Computed values

RbTa2S4 (space group Pmmn) was studied in r2SCAN, where its modulus of rigidity equals 29 GPa and its E-modulus equals 73 GPa. Fe4CoGa4 (space group I4/mmm) was studied in r2SCAN, where its modulus of rigidity equals 54 GPa and its E-modulus equals 143 GPa. Within r2SCAN, Sr5Ge2 (space group C2/c) is found to have a modulus of rigidity of 14 GPa and an E-modulus of 35 GPa. Within r2SCAN, Nd3Y2Ge3 (space group P6_3/mcm) is found to have a modulus of rigidity of 43 GPa and an E-modulus of 106 GPa. (H3O)3(N2O5)(NO3)3 (space group P1) was studied in r2SCAN+rVV10, where its modulus of rigidity equals 6 GPa and its E-modulus equals 15 GPa. Within r2SCAN, Ca4La5Ge10 (space group Cmmm) is found to have a modulus of rigidity of 39 GPa and an E-modulus of 97 GPa. Within r2SCAN, LiTi2Ta2N5 (space group R-3m) is found to have a modulus of rigidity of 131 GPa and an E-modulus of 328 GPa. Within r2SCAN, B2 IrGa is found to have a modulus of rigidity of 69 GPa and an E-modulus of 188 GPa. Within r2SCAN+U, Ni2Si4O11 (space group P1) is found to have a modulus of rigidity of 24 GPa and an E-modulus of 58 GPa. Within r2SCAN, Hf4Nb6InSn4C8 (space group P2/m) is found to have a modulus of rigidity of 63 GPa and an E-modulus of 158 GPa. Ba3Sr4Ge13 (space group P2_1/m) was studied in r2SCAN, where its modulus of rigidity equals 27 GPa and its E-modulus equals 66 GPa. Within r2SCAN, Nb5ZnGa3 (space group P6_3/mcm) is found to have a modulus of rigidity of 87 GPa and an E-modulus of 224 GPa. Within r2SCAN+rVV10, Sr6Nb2O11 (space group P1) is found to have a modulus of rigidity of 41 GPa and an E-modulus of 107 GPa. Ni7O8 (space group Fm-3m) was studied in r2SCAN+U, where its modulus of rigidity equals 99 GPa and its E-modulus equals 252 GPa. LaRu3B2 (space group P6/mmm) was studied in r2SCAN, where its modulus of rigidity equals 103 GPa and its E-modulus equals 267 GPa. Within r2SCAN, Hf2Ge2PS (space group P4/nmm) is found to have a modulus of rigidity of 82 GPa and an E-modulus of 204 GPa.